HSE06 on r2SCAN geometries run on a-InGaZnO4 cooled at a rate of 270 × 10¹² K/s, In atom (bonded to 4 O; 3.61 Å from the defect) at an O vacancy holding one H (charge +1; as H on metal; the missing O was bonded to 2 In and 2 Zn; nearest metals Zn at 2.0 Å, Zn at 2.0 Å, In at 2.1 Å, Zn at 3.2 Å and Ga at 3.3 Å) (remark: such values missed their lab check, which had only other elements; a learned potential made the glass; includes a lasting rearrangement of the glass) finished: ¹¹⁵In nuclear quadrupole coupling constant (C_Q) = 162 MHz
LAK on r2SCAN geometries run on a-In–Ga–Zn–O with cation ratio In:Ga:Zn = 3:1:2, In atom (bonded to 6 O; to 5 O without the defect; 3.40 Å from the defect) at an O vacancy (charge +2; the missing O was bonded to 2 In and 1 Zn; nearest metals Zn at 2.0 Å, In at 2.3 Å, In at 2.6 Å, Ga at 3.2 Å and Zn at 3.3 Å) (remark: such values missed their lab check, which had only other elements; a learned potential made the glass) finished: ¹¹⁵In nuclear quadrupole coupling constant (C_Q) = 91 MHz
r2SCAN with semicore states run on amorphous In-Ga oxide (In:Ga = 2:1), In atom (bonded to 6 O at 2.08 to 2.51 Å), defect-free, quenched sample 1 (remark: such values missed their lab check, which had only other elements; a learned potential made the glass; the sign means little, as η is near 1) finished: ¹¹⁵In nuclear quadrupole coupling constant (C_Q) = -217 MHz
HSE06 on r2SCAN geometries run on a-In–Ga–Zn–O with cation ratio In:Ga:Zn = 2:1:2, In atom (bonded to 6 O; 3.84 Å from the defect) at an O vacancy (charge 0; the missing O was bonded to 3 In; nearest metals In at 1.8 Å, In at 1.9 Å, In at 2.5 Å, In at 3.2 Å and Zn at 3.5 Å) (remark: such values missed their lab check, which had only other elements; a learned potential made the glass) finished: ¹¹⁵In nuclear quadrupole coupling constant (C_Q) = -313 MHz
r2SCAN with semicore states run on amorphous In-Zn-O with In:Zn = 2:1, In atom (bonded to 6 O at 2.11 to 2.40 Å), defect-free, melt-quenched sample 2 (remark: such values missed their lab check, which had only other elements; a learned potential made the glass) finished: ¹¹⁵In nuclear quadrupole coupling constant (C_Q) = -201 MHz
LAK on r2SCAN geometries run on In2O3 in the amorphous state, In atom (bonded to 6 O; 2.69 Å from the defect) at interstitial H (charge -1; as a hydroxyl; nearest metals In at 2.6 Å, In at 2.7 Å, In at 2.8 Å, In at 2.9 Å and In at 3.0 Å) (remark: such values missed their lab check, which had only other elements; a learned potential made the glass; metals trap two of the electrons, and in HSE06 such forms are almost never as stable as charge +1; includes a lasting rearrangement of the glass) finished: ¹¹⁵In nuclear quadrupole coupling constant (C_Q) = 152 MHz
r2SCAN run on amorphous In-Zn-O with In:Zn = 1:3, In atom (bonded to 5 O and 1 H; to 5 O without the defect; 2.20 Å from the defect) at interstitial H (charge -1; as H on metal; nearest metals Zn at 1.6 Å, Zn at 1.8 Å, In at 2.2 Å, Zn at 2.6 Å and Zn at 3.4 Å) (remark: such values missed their lab check, which had only other elements; a learned potential made the glass; usually not the lowest form at this charge; includes a lasting rearrangement of the glass; the sign means little, as η is near 1) finished: ¹¹⁵In nuclear quadrupole coupling constant (C_Q) = 159 MHz, ηQ = 0.97
HSE06 on r2SCAN geometries run on a-In–Ga–Zn–O with cation ratio In:Ga:Zn = 4:1:1, In atom (bonded to 5 O; to 6 O without the defect; 2.27 Å from the defect) at an O vacancy (charge 0; the missing O was bonded to 3 In and 1 Ga; nearest metals Ga at 1.5 Å, In at 1.8 Å, In at 2.3 Å, In at 2.8 Å and In at 3.8 Å) (remark: such values missed their lab check, which had only other elements; a learned potential made the glass) finished: ¹¹⁵In nuclear quadrupole coupling constant (C_Q) = -116 MHz
LAK on r2SCAN geometries run on amorphous In-Zn oxide (In:Zn = 1:1), In atom (with a share of the trapped electrons; neighbours O at 2.05, 2.18 and 2.22 Å; nearest metal In at 2.95 Å; 3.88 Å from the defect) at interstitial H (charge -1; as a hydroxyl; nearest metals In at 2.6 Å, In at 2.6 Å, Zn at 2.7 Å, In at 2.7 Å and In at 2.9 Å) (remark: such values missed their lab check, which had only other elements; a learned potential made the glass; it may ionize in a larger cell; metals trap two of the electrons, and in HSE06 such forms are almost never as stable as charge +1) finished: ¹¹⁵In nuclear quadrupole coupling constant (C_Q) = 252 MHz, ηQ = 0.55
r2SCAN run on a-In–Ga–Zn–O with cation ratio In:Ga:Zn = 5:1:6, In atom (with a share of the trapped electrons; neighbours O at 2.15, 2.17 and 2.18 Å; nearest metal Zn at 2.67 Å; 4.34 Å from the defect) at interstitial H (charge -1; as a hydroxyl; nearest metals In at 2.6 Å, In at 2.7 Å, In at 2.7 Å, Zn at 2.8 Å and Ga at 2.9 Å) (remark: such values missed their lab check, which had only other elements; a learned potential made the glass; metals trap two of the electrons, and in HSE06 such forms are almost never as stable as charge +1; includes a lasting rearrangement of the glass) finished: ¹¹⁵In nuclear quadrupole coupling constant (C_Q) = 372 MHz, ηQ = 0.79
LAK on r2SCAN geometries run on a-In–Ga–Zn–O with cation ratio In:Ga:Zn = 2:1:1, In atom (bonded to 6 O at 2.10 to 2.60 Å), defect-free, melt-quenched sample 7 (remark: such values missed their lab check, which had only other elements; a learned potential made the glass) finished: ¹¹⁵In nuclear quadrupole coupling constant (C_Q) = 148 MHz
r2SCAN with semicore states run on amorphous In-Zn oxide (In:Zn = 1:2), In atom (bonded to 5 O at 2.01 to 2.27 Å), defect-free, quenched sample 2 (remark: such values missed their lab check, which had only other elements; a learned potential made the glass) finished: ¹¹⁵In nuclear quadrupole coupling constant (C_Q) = -225 MHz
r2SCAN run on amorphous In-Ga-Zn oxide (In:Ga:Zn = 3:1:1), In atom (bonded to 5 O; 3.99 Å from the defect) at interstitial H (charge -1; as a hydroxyl; nearest metals Zn at 2.5 Å, Ga at 2.5 Å, Zn at 2.5 Å, In at 2.6 Å and In at 2.8 Å) (remark: such values missed their lab check, which had only other elements; a learned potential made the glass; it may ionize in a larger cell; metals trap two of the electrons, and in HSE06 such forms are almost never as stable as charge +1; includes a lasting rearrangement of the glass) finished: ¹¹⁵In nuclear quadrupole coupling constant (C_Q) = 209 MHz, ηQ = 0.38
r2SCAN run on amorphous In-Ga-Zn oxide (In:Ga:Zn = 1:2:1), In atom (with a share of the trapped electrons; neighbours O at 2.09, 2.18, 2.24, 2.33 and 2.39 Å; nearest metal Ga at 2.59 Å; 1.96 Å from the defect) at an O vacancy (charge 0; the missing O was bonded to 1 In, 1 Ga and 1 Zn; nearest metals Ga at 1.6 Å, Zn at 1.8 Å, In at 2.0 Å, Zn at 3.4 Å and Ga at 3.5 Å) (remark: such values missed their lab check, which had only other elements; a learned potential made the glass) finished: ¹¹⁵In nuclear quadrupole coupling constant (C_Q) = -265 MHz, ηQ = 0.76
r2SCAN run on a-In–Ga–Zn–O with cation ratio In:Ga:Zn = 1:1:4, In atom (bonded to 5 O; 3.86 Å from the defect) at interstitial H (charge +1; as a hydroxyl; nearest metals Zn at 2.3 Å, Zn at 2.4 Å, Zn at 2.4 Å, In at 2.5 Å and Zn at 2.6 Å) (remark: such values missed their lab check, which had only other elements; a learned potential made the glass; includes a lasting rearrangement of the glass) finished: ¹¹⁵In nuclear quadrupole coupling constant (C_Q) = 318 MHz, ηQ = 0.62
r2SCAN run on amorphous In-Ga-O with In:Ga = 3:1, In atom (bonded to 6 O; 2.76 Å from the defect) at an O vacancy holding two H (charge 0; as two H on metals; the missing O was bonded to 3 In; nearest metals In at 1.9 Å, In at 2.1 Å, In at 2.1 Å, In at 3.7 Å and In at 3.7 Å) (remark: such values missed their lab check, which had only other elements; a learned potential made the glass) finished: ¹¹⁵In nuclear quadrupole coupling constant (C_Q) = -196 MHz, ηQ = 0.73